Calculated properties

Q: What does r2SCAN+rVV10 give for HfBr4 adsorbed on amorphous SiO2 with 2.1 OSiMe3 and 2.1 OH per nm² (coverage 0.69 per nm², intact) (remark: distant slab atoms move, so it may depend on the cell's size; one small patch, and a learned potential made the glass; the surface is metastable, as it has a lower form)?
A: The shortest Hf-O bond length between adsorbate and surface is 2.29 Å and the largest change in Br-Hf bond length on adsorption is 0.123 Å.

Task: estimate the rev-vdW-DF2 result for Hf(OMe)4 adsorbed on TiN(111), with a full layer of O in the places of the next N, and H on one O in three (coverage 1.08 per nm², intact) (remark: an idealized termination).
Answer: shortest Hf-O bond length between adsorbate and surface 2.19 Å

Q: What does rev-vdW-DF2 give for Hf(OMe)4 adsorbed on W(110), with half a layer of O in threefold hollows (2×1) (molecular adsorbate, areal density 0.88 nm⁻²)?
A: The shortest Hf-O bond length between adsorbate and surface is 2.16 Å.

Task: estimate the rev-vdW-DF2 result for HfBr₄ on an initially clean (110) surface of RuO₂ (molecular adsorbate, areal density 0.85 nm⁻²) (remark: partly dissociated, with a bond stretched by over 18%; at best metastable, as a reacted form is lower in r2SCAN+rVV10).
Answer: shortest Hf-O bond length between adsorbate and surface 2.08 Å

Q: What does r2SCAN+rVV10 give for HfCl4 adsorbed on hydroxylated α-Al2O3(0001), with 15.3 bridging OH per nm² (coverage 0.73 per nm², intact)?
A: The shortest Hf-O bond length between adsorbate and surface is 2.20 Å, the shortest O-H···Cl hydrogen bond length, from surface H to acceptor Cl is 2.19 Å and the largest change in Hf-Cl bond length on adsorption is 0.243 Å.